According to DD-PBE0 on HSE06 geometries, C on O's site next to F on O's site in HfO2 (Pca21) (charge 0, spin 1/2, on the O site with 3 Hf at a mean 2.10 Å and the O site with 4 Hf at a mean 2.18 Å, about C1 symmetry, nucleus: C with 4 Hf at 2.14 to 2.23 Å, part of the defect and with the most spin) (remark: this charge is never the stable one; the electron may be partly the host's own) has a carbon-13 contact hyperfine coupling of 30.0 MHz, a dipolar ¹³C hyperfine coupling constant T (A∥ = a_iso + 2T) of 58.7 MHz and a Voronoi spin population of the atom of 0.675 electrons.